Simulation summary

## La2Sc in Cmcm
DFT-LDA results
density of states within about 0.4 eV of the Fermi energy: 1.615 states/eV per atom

## trigonal CaMgPd₂Ga₂ in No. 164
GAM results
remark: doubtful: it relaxed to a cell whose proportions differ from the given one's by over 8%
density of states within about 0.2 eV of the Fermi energy: 0.442 states/eV per atom